Computed values

crystal; space group; functional; result
Lu3NaO5; C2/m, no. 12; r2SCAN; "ρ 8.16 g/cm³; cohesive energy per atom 6.50 eV/atom"
GaIPY3; P3m1, no. 156; r2SCAN; formation enthalpy -1.17 eV/atom